Computed values

We ran r²SCAN on the 99Ru Mössbauer spectrum of La<sub>2</sub>RuAg [Fm-3m] and found that its δ(Ru) relative to metallic Ru is 0.07 mm/s and its Ru quadrupole coupling constant is 0.00 mm/s.
When the 99Ru Mössbauer spectrum of YRuIn5 [P4/mmm] is calculated with r²SCAN, the δ(Ru) relative to metallic Ru is -0.60 mm/s, the Ru quadrupole coupling constant is 0.09 mm/s, the EFG tensor eigenvalue V<sub>zz</sub> for Ru is 1.15 ×10²¹ V/m² and the asymmetry parameter of the electric field gradient at Ru is 0.00.
When the 99Ru Mössbauer spectrum of Mn3RuS6 [R-3] is calculated with r²SCAN, the δ(Ru) relative to metallic Ru is -0.56 mm/s, the Ru quadrupole coupling constant is -0.12 mm/s, the EFG tensor eigenvalue V<sub>zz</sub> for Ru is -1.58 ×10²¹ V/m² and the asymmetry parameter of the electric field gradient at Ru is 0.00.
We ran r²SCAN on the 99Ru Mössbauer spectrum of La8RuAu2C [P-1] and found that its δ(Ru) relative to metallic Ru is 0.47 mm/s, its Ru quadrupole coupling constant is -0.40 mm/s, its EFG tensor eigenvalue V<sub>zz</sub> for Ru is -5.11 ×10²¹ V/m² and its asymmetry parameter of the electric field gradient at Ru is 0.23.
We ran r²SCAN on the 99Ru Mössbauer spectrum of CaLaRu2Ge2 [P4mm] and found that its δ(Ru) relative to metallic Ru is -0.43 mm/s, its Ru quadrupole coupling constant is 0.42 mm/s, its EFG tensor eigenvalue V<sub>zz</sub> for Ru is 5.39 ×10²¹ V/m² and its asymmetry parameter of the electric field gradient at Ru is 0.50.
We ran r²SCAN on the 99Ru Mössbauer spectrum of Ni<sub>2</sub>Ru<sub>2</sub>Ir<sub>5</sub> [P-1] and found that its δ(Ru) relative to metallic Ru is -0.08 mm/s, its Ru quadrupole coupling constant is 0.18 mm/s, its EFG tensor eigenvalue V<sub>zz</sub> for Ru is 2.31 ×10²¹ V/m² and its asymmetry parameter of the electric field gradient at Ru is 0.10.
When the 99Ru Mössbauer spectrum of Pr<sub>5</sub>Ru<sub>3</sub>Al<sub>2</sub> [I2<sub>1</sub>3] is calculated with r²SCAN, the δ(Ru) relative to metallic Ru is 0.02 mm/s, the Ru quadrupole coupling constant is -1.11 mm/s, the EFG tensor eigenvalue V<sub>zz</sub> for Ru is -14.4 ×10²¹ V/m² and the asymmetry parameter of the electric field gradient at Ru is 0.90.
We ran r²SCAN on the 99Ru Mössbauer spectrum of Ba<sub>3</sub>YPtRuO<sub>9</sub> [C2/m] and found that its δ(Ru) relative to metallic Ru is 0.04 mm/s, its Ru quadrupole coupling constant is -0.04 mm/s, its EFG tensor eigenvalue V<sub>zz</sub> for Ru is -0.56 ×10²¹ V/m² and its asymmetry parameter of the electric field gradient at Ru is 0.48.
When the 99Ru Mössbauer spectrum of Rb<sub>3</sub>Ru<sub>2</sub>Br<sub>9</sub> [P6<sub>3</sub>/mmc] is calculated with r²SCAN+rVV10, the δ(Ru) relative to metallic Ru is -0.65 mm/s, the Ru quadrupole coupling constant is 1.29 mm/s, the EFG tensor eigenvalue V<sub>zz</sub> for Ru is 16.6 ×10²¹ V/m² and the asymmetry parameter of the electric field gradient at Ru is 0.00.
We ran r²SCAN+rVV10 on the 99Ru Mössbauer spectrum of LiTlRuCl<sub>6</sub> [P312] and found that its δ(Ru) relative to metallic Ru is -0.42 mm/s, its Ru quadrupole coupling constant is -1.57 mm/s, its EFG tensor eigenvalue V<sub>zz</sub> for Ru is -20.2 ×10²¹ V/m² and its asymmetry parameter of the electric field gradient at Ru is 0.00.
We ran r²SCAN on the 99Ru Mössbauer spectrum of V<sub>6</sub>Mn<sub>5</sub>Ru [Immm] and found that its δ(Ru) relative to metallic Ru is 0.21 mm/s, its Ru quadrupole coupling constant is 0.03 mm/s, its EFG tensor eigenvalue V<sub>zz</sub> for Ru is 0.35 ×10²¹ V/m² and its asymmetry parameter of the electric field gradient at Ru is 0.84.
We ran r²SCAN on the 99Ru Mössbauer spectrum of TiMnRu<sub>2</sub> [Fm-3m] and found that its δ(Ru) relative to metallic Ru is -0.08 mm/s, its Ru quadrupole coupling constant is 0.10 mm/s, its EFG tensor eigenvalue V<sub>zz</sub> for Ru is 1.35 ×10²¹ V/m² and its asymmetry parameter of the electric field gradient at Ru is 0.00.
We ran r²SCAN on the 99Ru Mössbauer spectrum of Hf<sub>2</sub>RuGa<sub>3</sub> [P6<sub>3</sub>/mmc] and found that its δ(Ru) relative to metallic Ru is -0.29 mm/s, its Ru quadrupole coupling constant is 0.36 mm/s, its EFG tensor eigenvalue V<sub>zz</sub> for Ru is 4.68 ×10²¹ V/m² and its asymmetry parameter of the electric field gradient at Ru is 0.00.
We ran r²SCAN on the 99Ru Mössbauer spectrum of Mg<sub>2</sub>Ru<sub>2</sub>Ga [P4/mbm] and found that its δ(Ru) relative to metallic Ru is -0.25 mm/s, its Ru quadrupole coupling constant is -0.58 mm/s, its EFG tensor eigenvalue V<sub>zz</sub> for Ru is -7.52 ×10²¹ V/m² and its asymmetry parameter of the electric field gradient at Ru is 0.67.
We ran r²SCAN on the 99Ru Mössbauer spectrum of SrHgRuO5 [P63/m] and found that its δ(Ru) relative to metallic Ru is 0.40 mm/s, its Ru quadrupole coupling constant is -1.05 mm/s, its EFG tensor eigenvalue V<sub>zz</sub> for Ru is -13.5 ×10²¹ V/m² and its asymmetry parameter of the electric field gradient at Ru is 0.29.
When the 99Ru Mössbauer spectrum of MgRuGa<sub>2</sub> [Cmcm] is calculated with r²SCAN, the δ(Ru) relative to metallic Ru is -0.37 mm/s, the Ru quadrupole coupling constant is 0.14 mm/s, the EFG tensor eigenvalue V<sub>zz</sub> for Ru is 1.84 ×10²¹ V/m² and the asymmetry parameter of the electric field gradient at Ru is 0.47.